DFT results

Crystal	Symmetry	Case	Theory	Remark	Result
amorphous SiO₂ with 4.1 OH per 100 Å² of surface	-	reaction O-H* + Ru(cymene)(chd) → O-Ru(cymene)(chd·H)* (Ru(cymene)(chd) = (1,3-cyclohexadiene)(p-cymene)ruthenium), in-plane cell area 1.45 nm², pressure of the gas 10 Pa	transition-state theory on optB88-vdW//r2SCAN+rVV10	r2SCAN+rVV10 missed its lab check on sticking probabilities; a lower path may exist; one patch of a glass that a learned potential made; the product can fall back, so it assumes a further step that takes 1 s; the saddle may be that of another motion; the slab has a lower form	log₁₀ of the net reaction rate per surface site (s⁻¹) at 150 °C, side reactions ignored -2.2; log₁₀ of the net reaction rate per surface site (s⁻¹) at 250 °C, side reactions ignored -3.1; log₁₀ of the net reaction rate per surface site (s⁻¹) at 350 °C, side reactions ignored -5.2; log₁₀ of the net reaction rate per surface site (s⁻¹) at 450 °C, side reactions ignored -6.7
silicon-I	-	nearest-neighbor Hᵢ–Bi_{Si} pair, ground-state configuration in each charge state	hybrid DFT (HSE06)	-	formation energy change ΔE_form of the defect in charge state 0 for a -1.5% hydrostatic change in cell volume 152 meV; formation energy change ΔE_form of the defect in charge state 0 for a +1.5% hydrostatic change in cell volume -150 meV; change in defect formation energy at -2% biaxial strain in the (001) plane, most favorable orientation, charge state 0 249 meV; change in defect formation energy at +2% biaxial strain in the (001) plane, most favorable orientation, charge state 0 -258 meV; formation enthalpy change of the defect in charge state 0 with uniaxial loading along [110] to -1% strain, preferred orientation 50 meV; formation enthalpy change of the defect in charge state 0 with uniaxial loading along [110] to +1% strain, preferred orientation -68 meV
zincite (zinc oxide)	-	nearest-neighbor Hᵢ–v_{O} pair, total magnetization (μB): 0 for q = +3, 1 for q = +2, metastable minimum for q = +3	DD-r2SCAN	one charge is never the lowest (negative U); the pair isn't bound at some charges; one vibration describes it poorly; such values missed their lab check	Huang–Rhys factor S for relaxation in charge state +3 from the geometry of charge state +2 83; effective vibrational energy ħΩ of the charge +3 state along the +3/+2 configuration coordinate 13 meV; effective vibrational energy ħΩ of the charge +2 state along the +3/+2 configuration coordinate 16 meV
amorphous InGaZnO4 of low density (4.75 g/cm³)	-	O atom (neighbours Ga at 1.81 Å (which has 4 O), Ga at 1.85 Å (4 O), Zn at 1.96 Å (4 O)), defect-free, quenched sample 5	HSE06 ΔSCF on r2SCAN geometries	not checked against measurements; a learned potential made the glass	ΔBE(O 1s) relative to the O mean in the defect-free film 0.36 eV
amorphous oxide of In and Zn in the atomic ratio 1:1	-	O atom (bonded to 1 In and 3 Zn; 3.19 Å from the defect) at an O vacancy holding one H (charge +1; as H on metal; the missing O was bonded to 1 In and 3 Zn; nearest metals Zn at 1.9 Å, Zn at 2.0 Å, Zn at 2.1 Å, Zn at 2.7 Å and In at 3.0 Å)	DFT (r2SCAN)	such values missed their lab check; a learned potential made the glass; includes a lasting rearrangement of the glass	electric quadrupole coupling constant C_Q of the O-17 nucleus -1.69 MHz; asymmetry parameter η of the electric field gradient tensor 0.29
CH₃CH₂CH₂ adsorbed on Si-terminated PtSi(011) (axes b < a < c)	-	-	optB88-vdW//rev-vdW-DF2	the same calculation in rev-vdW-DF2 missed its lab check	reaction energy of formation from gaseous CH₄ and gaseous H₂ 0.58 eV
Al(CH3CH(CH2)CH3)3 adsorbed on Al-terminated θ-CuAl2(001) precovered with 1.6 dmap per nm²	-	1.83 nm² cell, dmap: 1-dimethylamino-2-propoxide	rev-vdW-DF2	this method missed its lab check on clean surfaces; an adsorbed state may be short-lived; only a state on top of the layer, and a chemisorbed one may have been missed; it may split as it lands	chemisorption or physisorption energy (negative if bound) -0.75 eV
β-silicon nitride	P6₃/m, No. 176	Nᵢ, spin-1/2 center with charge 0, near-Cs symmetry	PBEsol on HSE06 geometries	-	combined contribution of all nitrogen atoms to the net spin magnetisation 0.92 electrons; combined contribution of all silicon atoms to the net spin magnetisation 0.08 electrons
isolated neutral Ca–Zn atom pair	-	ΔE = E_pair − ΣE_atom, lowest electronic state identified	scalar-relativistic r2SCAN	not checked against measurements	pair interaction energy at an interatomic distance of 1.8 Å 5.276 eV; pair interaction energy at an interatomic distance of 2 Å 2.997 eV; pair interaction energy at an interatomic distance of 2.2 Å 1.665 eV; pair interaction energy at an interatomic distance of 2.4 Å 0.952 eV; pair interaction energy at an interatomic distance of 2.6 Å 0.555 eV; pair interaction energy at an interatomic distance of 2.8 Å 0.194 eV
the reactant complex of the gas-phase ligand exchange InCl3 + Zn(C2H5)2 → In(C2H5)Cl2 + Zn(C2H5)Cl	-	singlet	ωB97X-D3(BJ)	-	Zn-Cl internuclear distance for the bond formed in going from reactants to products 3.00 angstrom; Mayer bond index of the Zn-Cl bond that the reaction creates 0.10
SiBr₄ + Si₂H₆ → SiHBr₃ + SiH₃SiH₂Br (gas-phase ligand exchange)	-	-	transition-state theory with Eckart tunneling on PBE0-D3(BJ)//ωB97X-D3(BJ)	not checked against measurements	log₁₀[k∞(100 °C)/(cm³ molec⁻¹ s⁻¹)] -35.9; log₁₀[k∞(200 °C)/(cm³ molec⁻¹ s⁻¹)] -31.3; log₁₀[k∞(300 °C)/(cm³ molec⁻¹ s⁻¹)] -28.3; log₁₀[k∞(400 °C)/(cm³ molec⁻¹ s⁻¹)] -26.2
the reaction MoO2(CH3)I* → MoO2I* + CH3* on Mo(321)	-	-	optB88-vdW//rev-vdW-DF2	the same calculation in rev-vdW-DF2 missed its lab check; only an estimate, as no saddle converged	forward barrier Ea,fwd, referenced to the adsorbed reactant 0.66 eV
S substituting for Mo at the coincidence interface of tetragonal MoSi₂(110) with Ti-terminated TiN(111)	-	one solute per 0.71 nm² of interface, lattice-matched at 4:9 surface cells with a 0.1° twist, mismatch strain of 0.9% and 0.6% taken up by TiN	DFT (r2SCAN)	not checked against measurements; an idealized interface, with no sites tried inside the TiN; the conductor would break within itself first	free-surface segregation energy E_seg^FS (solute on the TiN fracture surface, referenced to a substitutional site in bulk MoSi₂, negative if bound) -7.73 eV
gas-phase dissociation SiI(OMe)3⁺ → Si(OMe)3 + I⁺	-	-	ωB97M-V//ωB97X-D3(BJ)	not checked against measurements	dissociation energy D_0 5.03 eV
hydrogenated amorphous carbon (a-C:H) with 36% H (modelled as C96H54)	-	one NH3 molecule, at one cell's lowest site, centred 2.67 Å from the nearest atom of the undisturbed glass, closest contact H to H 2.36 Å, at rest	r2SCAN+rVV10	the glass is a bond-switching model; for the intact gas, which may also react with the glass	net AIM charge on the molecule 0.01 e; longest molecular bond length 1.021 angstrom; maximum atomic displacement of the glass 0.03 angstrom; glass deformation energy E_def 0.00 eV
penetration of atomic oxygen into the aluminum-terminated (110) surface of Al₃Ti	-	1.4 O/nm², most stable site at depth ≤ 2.15 Å → most stable site at 2.15–5 Å depth	BEEF-vdW + harmonic transition-state theory on rescaled rev-vdW-DF2 geometries and vibrations	not checked against measurements	log₁₀ rate constant (s⁻¹) at 200 °C 8.4; log₁₀ rate constant (s⁻¹) at 300 °C 9.1; log₁₀ rate constant (s⁻¹) at 400 °C 9.7
tetragonal (P4mm) BaTiO₃(001) sandwiched between short-circuited Pd(001) electrodes	-	abrupt interfaces, fcc Pd strained to match a single-domain film of 16 cation planes, TiO₂-terminated below and BaO-terminated above, Pup state formed spontaneously from P_down	RPBE on r2SCAN+rVV10 geometries	the same calculation in HSE06 missed its lab check	n-type Schottky barrier with polarisation pointing away from the interface 0.48 eV; electron barrier Φe at the interface with positive bound polarization charge 0.62 eV; EF − EV at the interface that the polarisation points away from 1.43 eV; hole injection barrier at the electrode to which the polarization points 1.29 eV
amorphous In-Zn oxide (In:Zn = 1:2)	-	O atom (neighbours Zn at 1.92 Å (which has 4 O), Zn at 1.94 Å (3 O), Zn at 2.05 Å (4 O), In at 2.14 Å (6 O); 2.52 Å from the defect) at an O vacancy (charge 0; the missing O was bonded to 2 In and 2 Zn; nearest metals Zn at 1.7 Å, In at 1.8 Å, In at 2.1 Å, Zn at 2.9 Å and Zn at 3.5 Å)	r2SCAN ΔSCF	not checked against measurements; a learned potential made the glass; it may ionize in a larger cell	ΔBE(O 1s) relative to the O mean in the defect-free film 0.11 eV
TaCl₃ adsorbed on the N-terminated (101̄1) surface of ε-TaN	-	-	rev-vdW-DF2	this method missed its lab check on binding energies	harmonic Gibbs free energy of adsorption at 10 Pa and 200 °C -4.31 eV; harmonic Gibbs free energy of adsorption at 10 Pa and 300 °C -4.03 eV; harmonic Gibbs free energy of adsorption at 10 Pa and 400 °C -3.76 eV
the aqueous oxidation of the Si-Si bond of Si(SiH3)(SnH3)(OH)-SiH3 (a cluster model of SiGeSn) by peracetic acid	-	3 further explicit waters, etchant at 1 mol/L, multistep oxidation	ωB97M-V/SMD//B3LYP-D4	this method missed its lab check	gas-phase electronic contribution to the activation free energy at 25 °C 75.3 kJ mol⁻¹; solvation part of ΔG_act (continuum model, T = 25 °C) -48.3 kJ mol⁻¹; zero-point correction to the Gibbs free energy barrier at 25 °C 1.0 kJ mol⁻¹; thermal enthalpy contribution to ΔG‡ at 25 °C -0.5 kJ mol⁻¹; -TΔS term in the Gibbs free energy barrier at 25 °C 57.1 kJ mol⁻¹
N_O defect in a-In-Ga-Zn-O with a cation ratio of In:Ga:Zn = 1:3:2	-	½N₂ and ½O₂ reservoirs, electron chemical potential at the CBM, O site with Ga/Zn/In bonds of 1.84/1.89/2.16 Å in the defect-free cell	HISS	a learned potential made the glass; not checked against measurements, and a related check on crystals missed; one site in one model; may include the glass's own relaxation	formation energy in charge state +1 6.69 eV; formation energy in charge state -1 3.58 eV
wurtzite gallium nitride	P6₃mc, No. 186	Tiᵢ, charge +3, spin 1/2, about Cs symmetry, nucleus: Ga with 4 N at 1.93 to 2.05 Å, 4.2 Å from the atom with the most spin, mean of 2 alike	PBEsol on HSE06 geometries	-	CQ(⁶⁹Ga) 26.5 MHz; site spin magnetisation (Voronoi-cell integration) 0.001 electrons
amorphous oxide of In and Ga in the atomic ratio 3:1	-	O atom (bonded to 3 In at 1.98 to 2.07 Å), pristine, quenched model 2	DFT (r2SCAN)	such values missed their lab check; a learned potential made the glass	electric quadrupole coupling constant C_Q of the O-17 nucleus 5.55 MHz; asymmetry parameter η of the electric field gradient tensor 0.33
H₂S on fluorinated α-Al₂O₃(0001), bridging F density 15.3 × 10¹⁴ cm⁻²	-	associative (non-dissociative) adsorption at 0.73 nm⁻²	RPBE-D3//r2SCAN+rVV10	not checked against measurements	E_slab+ads − E_slab − E_ads,free -0.17 eV
4H-SiC(0001), with one OH on each top Si atom	-	band of the O-H stretch of weakly hydrogen-bonded OH bonded to Si (one mode per cell) at the reacting site after the step O-H* + SiMe3(NMe2) → O-SiMe3* + HNMe2, 1.0 nm² cell	DFT-PBEsol	an idealized termination; the product may have lower forms	bond length averaged over the stretching bonds 0.982 angstrom
the reaction CH3NH2* → CH2NH2* + H* on Si-terminated tetragonal MoSi2(112)	-	-	rev-vdW-DF2	not checked against measurements	ΔE of reaction with adsorbates at infinite separation 0.04 eV
one tungsten atom on free-standing monolayer 1H-MoS₂ with a vacancy of one molybdenum and all its six sulfur neighbours	-	-	RPBE on r2SCAN+rVV10 geometries	the same calculation in r2SCAN+rVV10 missed its lab check; includes a lasting relaxation of the sheet; the empty opening is metastable; a lower state that displaces an atom of the sheet isn't counted	binding strength at the deepest site, measured from the isolated atom (positive if bound) 8.29 eV; energy of the lowest-energy site referenced to the adatom on the pristine sheet -6.98 eV
amorphous oxide with a metal composition of In:Ga:Zn = 2:1:1	-	O atom (bonded to 1 In, 1 Ga and 1 Zn; 2.77 Å from the defect) at an O vacancy holding one H (charge +1; as H on metal; the missing O was bonded to 1 In and 2 Ga; nearest metals In at 1.9 Å, Ga at 2.4 Å, Ga at 2.7 Å, Zn at 3.2 Å and Zn at 3.3 Å)	LAK on r2SCAN geometries	such values missed their lab check; a learned potential made the glass	electric quadrupole coupling constant C_Q of the O-17 nucleus 4.66 MHz
reaction Al(C2H5)3Cl* + ScCp2* → Sc(C2H5)Cp2* + Al(C2H5)2Cl* on Al/Sc-terminated Al3Sc(111)	-	-	rev-vdW-DF2	this method puts whole depositions too far uphill	ΔE of reaction with adsorbates at infinite separation -0.24 eV
monoclinic hafnium oxide	-	In_{Hf}, μ_tot(q = +1) = 2 μB, μ_tot(q = 0) = 1 μB	hybrid DFT (HSE06)	the same atoms are lower as another defect	generalized coordinate change ΔQ, charge states +1/0 3.20 amu^½ Å; largest atomic displacement between the +1 and 0 charge states 0.16 angstrom
perovskite cell of 8 BaTiO₃ units with 1 of its barium atoms replaced by magnesium	-	fully relaxed, P4mm, pseudocubic setting, a ≤ b ≤ c	DFT-PBEsol	not checked against measurements; includes local shifts around the defects	avg. Ti polar shift ∥ a 0.000 angstrom; site-averaged Ti polar displacement δb 0.000 angstrom; average Ti polar off-centering along c 0.226 angstrom
rutile SnO2	P42/mnm	vacancy of O, charge +2, atom: O with 3 Sn at 2.02 to 2.21 Å, 2.5 Å from the defect	HSE06 ΔSCF on r2SCAN geometries	such values missed their lab check	ΔEB(O 1s) relative to the perfect crystal 1.31 eV